Calculated properties

Formula; Symmetry; Theory; Result
BaNi10P6; Cmce, orthorhombic; r2SCAN; "density 6.74 g/cm³; energy above competing phases 5 meV/atom; cohesive energy 4.74 eV/atom; states at Fermi level 0.51 per eV per atom"
Cu2AlBSe4; I-4, tetragonal; r2SCAN+rVV10; "density 5.26 g/cm³; energy above competing phases 31 meV/atom; cohesive energy 4.09 eV/atom"